1. ScNi6Ge4 (P-6m2), In substituting for Ge (9-fold site), 1 in 12: r2SCAN+SOC (remark: doubtful: it includes the strain energy of another functional's geometry) substitution energy 1.4 eV
2. intermetallic Ru₂NiCu (P4/mmm), point defect Mn_{Cu}, site fraction 1/9: r2SCAN+rVV10 (remark: doubtful: the cells may be in different spin or electronic states, so their differences needn't come from the stated change) substitution energy -1.1 eV
3. BaSrPtGe (barium strontium platinum germanide) (R3m), point defect Ga_{Ge}, site fraction 1/7: DFT (r2SCAN) substitution energy 0.2 eV
4. ordered Hf₀.₅Ti₀.₅Al₂ (F4̄3m), point defect Zn_{Al}, site fraction 1/32: DFT (PBEsol) substitution energy -0.2 eV
5. HfRh6Ge3P (P-6m2), As substituting for Ge, 1 in 9: hybrid DFT (HSE06) (remark: doubtful: it includes the strain energy of another functional's geometry) substitution energy 0.2 eV
6. Sn₃ZrS₅Te₃ (P3m1), point defect I_{S} (site 1 of 5), site fraction 1/15: SevenNet-l3i5 (machine-learned potential) (remark: doubtful: it includes the strain energy of another functional's geometry) substitution energy 0.1 eV
7. ordered Ta₀.₅Nb₀.₅C (P3̄m1), point defect B_{C} (next to 4 Nb and 1 Ta), site fraction 1/16: optB88-vdW (remark: doubtful: it includes the strain energy of another functional's geometry) substitution energy 0.6 eV
8. rhombohedral potassium niobate (R3m), point defect Zn_{Nb}, site fraction 1/7: DFT-LDA (remark: doubtful: it includes the strain energy of another functional's geometry) substitution energy 10.1 eV
9. AgAlO₂ (silver aluminate) (Pna2₁), point defect Pb_{Al}, site fraction 1/8: MACE-MPA-0+D3(BJ) (machine-learned potential) substitution energy 6.3 eV
10. intermetallic CaAu₈Al₄ (C2/m), point defect In_{Al}, site fraction 1/8: AM05 (remark: doubtful: it includes the strain energy of another functional's geometry) substitution energy 0.9 eV
11. 6R-tantalum diselenide, point defect As_{Se} (site 1 of 4), site fraction 1/16: rVV10 substitution energy 1.0 eV
12. intermetallic Ti₂Pd₉Al (P4/mmm), point defect Sn_{Al}, site fraction 1/4: DFT (r2SCAN) substitution energy 0.6 eV
13. CuTi₂Te₄ (copper titanium telluride) (I4₁/amd), point defect In_{Cu}, site fraction 1/4: DFT (r2SCAN) substitution energy 0.0 eV
14. intermetallic TiMo₆Al (Pm3̄), point defect Si_{Al}, site fraction 1/4: DFT (r2SCAN) substitution energy -0.2 eV
15. SnSi₅Ge₆ (P2), point defect P_{Ge} (next to 3 Si and 1 Sn), site fraction 1/12: SCAN (remark: doubtful: it includes the strain energy of another functional's geometry) substitution energy 0.4 eV
16. CsGaSe₂ (cesium gallium selenide) (C2/c), point defect In_{Ga}, site fraction 1/8: DFT (r2SCAN) substitution energy 0.2 eV
17. cubic Ti₃Sb, point defect In_{Sb}, site fraction 1/8: DFT (r2SCAN) substitution energy 1.0 eV
18. delta-Al₃Pd₂ (P3̄m1), point defect Ag_{Pd}, site fraction 1/18: r2SCAN+rVV10 substitution energy 1.9 eV
19. MnIr3Al2 (P-3m1), Ge substituting for Al, 1 in 12: DFT (r2SCAN) substitution energy 1.8 eV
20. Cr2AgS4 (I41/amd), Zn substituting for Ag, 1 in 4: rMS-RPBEl (remark: doubtful: it includes the strain energy of another functional's geometry) substitution energy -1.6 eV
21. LaInAl (P31m), Sn substituting for In, 1 in 9: DFT (r2SCAN) substitution energy -0.1 eV
22. SnGe₄SSe₄ (R3m), point defect Pb_{Sn}, site fraction 1/4: DFT-LDA (remark: doubtful: it includes the strain energy of another functional's geometry) substitution energy -0.1 eV
23. NbBa₅N₄F₂ (Amm2), point defect P_{N} (4-fold site), site fraction 1/16: DFT-LDA (remark: doubtful: it includes the strain energy of another functional's geometry) substitution energy 1.1 eV
24. Cd₂Rb₂OSe₂ (C2/m), point defect Sb_{Se}, site fraction 1/8: DFT (r2SCAN) substitution energy 2.6 eV